Simulation summary

Calculations on a neutral carbon interstitial (C_i) in monoclinic nickel hexathiohypodiphosphate [C2/m] (30-atom cell) with rVV10 yield a largest host-atom relaxation distance of 1.278 Å.
With PBEsol, we obtain for a bismuth dopant on a tin site (Bi_Sn) in orthorhombic HfSnSiGeO8 [Imm2] (1 in 4) (remark: doubtful) a net spin magnetization integrated over the cell of 0.924 Bohr magnetons.
Calculations on the (110) surface plane of orthorhombic tridymite (silicon(IV) oxide) [C2221] (4.4 Å film) with PBE yield an electron affinity of 2.82 eV. In the lab, SiO2 (amorphous) shows an electron affinity of 0.9 eV (298 K).
Calculations on the neutral sulfur self-interstitial (S_i) in trigonal Sn2S3Se [P3m1] (under +1% of biaxial strain in the (0001) plane, 24-atom cell) with PBE+D3(BJ) yield a largest host-atom relaxation distance of 1.205 Å.
Calculations on CSi3 [P3m1] with PBEsol yield an electronic density of states near the Fermi level (within about 0.2 eV) of 0.195 states/eV per atom.
With vdW-DF-cx, we obtain for the (111) surface plane of cubic CuRu3 [Pm-3m] (8.6 Å film) a magnetic moment of 0.20 μB/atom.
With PBEsol, we obtain for the (001) surface of rutile VO2 [P42/mnm] (7.0 Å film) a surface energy of 1.45 J m⁻².
Calculations on the (111) surface of SrBi3 [Pm-3m] (11.5 Å film) with revPBE+D3(BJ) yield an electron work function of 3.53 eV.
With PBEsol, we obtain for chalcopyrite silver gallium ditelluride a cell length a of 6.262 Å, a lattice parameter c of 12.14 Å, a volumetric mass density of 6.038 g/cm3, an average nearest-neighbor distance ⟨d_NN⟩ of 2.662 Å and a mean nearest-neighbour (NN) distance of silver for a coordination number of 4 of 2.731 Å. Experiment gives it a = 6.301, c = 11.96 Å (chalcopyrite, 298 K) and a density of 6.05 g/cm³ (chalcopyrite, X-ray).
Calculations on the (100) surface plane of orthorhombic NbIrSi [Pnma] (12.8 Å film) with PBEsol yield an electronic density of states near the Fermi level (within about 0.2 eV) of 0.441 states/eV per atom.
With LDA, we obtain for the (010) surface plane of orthorhombic WMo [Cmmm] (9.0 Å film) (remark: doubtful: it includes the strain energy of another functional's geometry) a surface energy of 3.64 J m⁻².
Calculations on monoclinic Ca2BrCl3 [Pm] with PBEsol yield a volumetric mass density of 2.590 g/cm3, an average nearest-neighbor distance ⟨d_NN⟩ of 2.745 Å, a cell length a of 6.276 Å, a unit-cell parameter b of 4.170 Å, a lattice parameter c of 6.531 Å and a β (conventional cell) of 92.20 deg.
With PBEsol, we obtain for a freestanding sheet of Ga6TeSe5 (remark: doubtful: the cell and its end members may not have kept one structure) a ΔE_mix vs. isostructural 2D GaSe and 2D GaTe of 5.528 meV per atom.
Calculations on a sheet of InGa3Se2S2 [Pm] (1 layer) with PBE+D3(BJ) yield an electron affinity of 3.98 eV.
With r²SCAN, we obtain for an arsenic dopant on a silicon site (As_Si) in FeSi-type rhodium monosilicide (1 in 16) (remark: doubtful: it includes the strain energy of another functional's geometry) a ΔE_sub of 1.43 eV.
With MACE-MPA-0 (machine-learned potential), we obtain for the (010) surface plane of orthorhombic Si2As2O [Cmc21] (9.5 Å film) a surface energy of 0.58 J m⁻².
Calculations on the (001) surface plane of pyrite-type tin(IV) oxide (5.1 Å film) with RPBE yield an electron affinity of 5.95 eV. Measurements on SnO2 (P42/mnm) find an electron affinity of 4.8 eV.
Calculations on a neutral In-on-Ga antisite in InGa2As2Sb [Cm] (under -1% of biaxial strain in the (001) plane (on the ordered crystal's own axes), 30-atom cell) with PBEsol yield an average outward relaxation of the first-neighbor shell around the defect of 0.137 Å and a largest host-atom relaxation distance of 0.146 Å.
Calculations on trigonal IrPd3 [P-3m1] with LDA (remark: without LO-TO splitting) yield a maximum zone-center phonon frequency (no LO-TO splitting) of 232 cm-1.
Calculations on a neutral fluorine-site vacancy (V_F) in monoclinic H4SnN2F2 [C2/m] (36-atom cell) with rev-vdW-DF2 (remark: doubtful: the moment doesn't fit the electron count, so bands are partly filled on this k-mesh) yield a net spin magnetization integrated over the cell of 0.872 Bohr magnetons and a maximum atom-resolved spin moment of 0.260 Bohr magnetons.
With HSEsol, we obtain for a freestanding sheet of rhombohedral BiSbSeTe2 [R3m] (3 layers) a calculated minimum direct energy gap of 0.515 eV.
Calculations on a neutral germanium-site vacancy (V_Ge) in a sheet of GeBiSbTe4 (28-atom cell) with PBEsol (remark: doubtful) yield an electron work function of 5.22 eV.
With PBE, we obtain for the (100) surface plane of orthorhombic TaWN2 [Imm2] (4.4 Å film) an average nearest-neighbor distance ⟨d_NN⟩ of 2.107 Å, a z_max − z_min of the slab's atomic positions of 2.784 Å and a minimum distance between any two atoms of 2.078 Å.
Calculations on a neutral gallium-site vacancy (V_Ga) (site 1 of 3) in trigonal In3Ga3As5Sb [P3m1] (36-atom cell) with LDA (remark: doubtful) yield a net spin magnetization integrated over the cell of 0.989 Bohr magnetons.
With r²SCAN+D3(BJ), we obtain for the (10-10) surface plane of 4H-germanium (13.9 Å film, hydrogen-capped) an ionisation energy of 4.39 eV.
Calculations on the (010) surface plane of orthorhombic Ge3Si [Imm2] (19.6 Å film, hydrogen-capped) with PBE yield an electron affinity of 3.87 eV.
With PBE, we obtain for rhombohedral Ge2Si3 [R3m] a cell length a of 3.951 Å and a lattice parameter c of 48.31 Å.
With PBE+D3(BJ), we obtain for an arsenic dopant on a selenium site (As_Se) (site 2 of 3) in trigonal SnSSe [P3m1] (1 in 12) (remark: doubtful: the moment doesn't fit the electron count, so bands are partly filled on this k-mesh) a calculated energy gap between occupied and unoccupied states of 0.000 eV.
Calculations on a tin dopant on a phosphorus site (Sn_P) in ferroelectric caesium dihydrogen phosphate (25% Sn) with HSEsol yield a calculated largest E_g near the Fermi energy of 4.403 eV, a calculated energy gap between occupied and unoccupied states of 0.063 eV, a net spin magnetization integrated over the cell of 1 Bohr magnetons and a maximum atom-resolved spin moment of 0.214 Bohr magnetons.
Calculations on Sr2ZrTiO6 [I4/m] with rigid-ion Morse (force field) yield a V/N of 13.1 Å^3/atom.
Calculations on a neutral silicon-site vacancy (V_Si) in monoclinic GeSiN2O [Cm] (30-atom cell) with PBEsol (remark: doubtful) yield a maximum atom-resolved spin moment of 0.387 Bohr magnetons.
Calculations on a phosphorus dopant on a selenium site (P_Se) (site 3 of 5) in trigonal Pt3TeSe5 [P3m1] (20% P) with LDA (remark: doubtful: the average over energy may be far from the value at the Fermi level itself, and can even change the other way) yield an electronic density of states near the Fermi level (within about 0.4 eV) of 0.320 states/eV per atom.